Calculated properties

Co3MoW2 (space group Pmm2), (010) in-plane biaxial strain of +2.4% | AM05 | electronic DOS in a window of about ±0.2 eV centered on the Fermi energy 1.228 states/eV per atom
L12 CrPt3, (110) in-plane biaxial strain of +1.5% | BEEF-vdW | electronic DOS in a window of about ±0.2 eV centered on the Fermi energy 1.242 states/eV per atom | mean carrier speed at the Fermi energy 3.128 10⁵ m/s | spin polarization near the Fermi level 54.64 % | maximum site-projected spin moment 2.792 μB; vs lab value: unstrained CrPt3 (Pm-3m): ordered moment = 2.22 μB (for Cr, 300 K, ordered alloy)
TaPt6Ge (space group P4/mmm) | r²SCAN | electronic DOS in a window of about ±0.2 eV centered on the Fermi energy 0.559 states/eV per atom | Voigt–Reuss–Hill shear modulus 66.10 GPa | E_VRH 181.6 GPa | elastic stiffness c11 338.1 GPa | elastic stiffness c12 200.4 GPa | elastic stiffness c13 190.5 GPa
Ga2IrNi2PtTi2 (space group P-4m2) | BLYP | electronic DOS in a window of about ±0.2 eV centered on the Fermi energy 0.874 states/eV per atom
Zr2PtCo3Si4 (space group P-4m2) | vdW-DF2 | electronic DOS in a window of about ±0.2 eV centered on the Fermi energy 0.590 states/eV per atom
Co6Ir3Rh (space group P3m1) | PBEsol | electronic DOS in a window of about ±0.2 eV centered on the Fermi energy 1.188 states/eV per atom | spin polarization near the Fermi level 2.17 % | maximum site-projected spin moment 1.750 μB
Ga4PdSc5 (space group P4/mmm) | vdW-DF2 | electronic DOS in a window of about ±0.2 eV centered on the Fermi energy 0.534 states/eV per atom
AgAu2In2Ni (space group P3m1) | HSEsol | electronic DOS in a window of about ±0.2 eV centered on the Fermi energy 0.239 states/eV per atom
GaIn2N4Sb (space group Amm2) | PBEsol | electronic DOS in a window of about ±0.2 eV centered on the Fermi energy 0.182 states/eV per atom
Mo4N4Nb (space group I4/m) | LDA | electronic DOS in a window of about ±0.2 eV centered on the Fermi energy 0.354 states/eV per atom
AgCl3K (space group R-3c), initialized in the R3c phase | vdW-DF-C09 | electronic DOS in a window of about ±0.2 eV centered on the Fermi energy 0.300 states/eV per atom | ΔE (vs. R-3c phase) 0.00 meV/atom
S4Sn3Te2 (space group P-3m1) | optB88-vdW | electronic DOS in a window of about ±0.2 eV centered on the Fermi energy 0.284 states/eV per atom
Al2NiRu (space group P4/mmm), (100) in-plane biaxial strain of +3% | LAK | electronic DOS in a window of about ±0.2 eV centered on the Fermi energy 0.203 states/eV per atom | mean carrier speed at the Fermi energy 6.806 10⁵ m/s
MoS6TaW (space group Cm), (001)-plane biaxial strain: +2%, cell clamped out of plane | LDA | electronic DOS in a window of about ±0.2 eV centered on the Fermi energy 0.299 states/eV per atom
Fe2ReSi3 (space group Cmmm) | LDA | electronic DOS in a window of about ±0.2 eV centered on the Fermi energy 0.757 states/eV per atom | spin polarization near the Fermi level -31.54 % | Voigt–Reuss–Hill shear modulus 99.90 GPa | E_VRH 257.5 GPa | maximum site-projected spin moment 1.359 μB | E_MAE (easy axis > 0) -0.309 meV/atom
Cr2V3 (space group I4/mmm) | HSE06 | electronic DOS in a window of about ±0.2 eV centered on the Fermi energy 0.802 states/eV per atom